First-principles data

According to r2SCAN, a Ga atom (neighbours O at 1.80, 1.85 and 1.86 Å; nearest metal Zn at 2.81 Å; 1.59 Å from the defect) with the most spin in its sphere at an O vacancy with one H 2.0 Å away (charge 0; as H on metal; the missing O was bonded to 2 Ga and 1 Zn; the metals nearest to the vacant site are Ga at 1.6 Å, Zn at 2.1 Å, Ga at 2.3 Å, Ga at 3.1 Å and Zn at 3.1 Å) in amorphous In-Ga-Zn oxide (In:Ga:Zn = 1:2:1) (remark: not checked against measurements; a learned potential made the glass; this method's Ga and In couplings were 30 to 70% too small in two measured radicals; the isotropic part lacks core polarization; this form is never the stable one in HSE06) has a ⁶⁹Ga isotropic hyperfine coupling constant of 1445 MHz, a ⁶⁹Ga hyperfine tensor eigenvalue closest to zero of 1372 MHz, a principal value of A(⁶⁹Ga) with the second-largest magnitude of 1375 MHz and a principal ⁶⁹Ga hyperfine coupling constant of largest magnitude of 1588 MHz.
According to HSE06 on r2SCAN+rVV10 geometries, antipolar orthorhombic Pbca HfO₂ with an yttrium cation fraction of 6.25% and a compensating oxygen-vacancy concentration of 1.56% of O sites (Hf₃₀Y₂O₆₃ SQS supercell, one configuration, matched to the polar phase's (001) plane at 0% biaxial strain, own lowest-energy orientation) (remark: not checked against measurements) has a HOMO energy relative to the polar Pca2_1 film, anion-aligned of -0.12 eV and a ΔE_C relative to the polar Pca21 film (aligned at the anions) of 0.48 eV.